Computed values

crystal; symmetry; system; method; remark; specific surface energy [J/m^2]
(100) monoclinic Pd4AuIn surface; C2/m, no. 12; d_slab = 8.4 Å; r²SCAN; -; 1.6
(110) orthorhombic YIrGe surface; Pnma, no. 62; d_slab = 5.4 Å; r²SCAN; -; 1.8
(010) orthorhombic PtAg surface; Pmmn, no. 59; d_slab = 9.4 Å; rMS-RPBEl; doubtful: it includes the strain energy of another functional's geometry; 1.0
Pt6Ni2Al; C2/m; (100) surface, 8.1 Å film; HSE; doubtful: it includes the strain energy of another functional's geometry; 2.0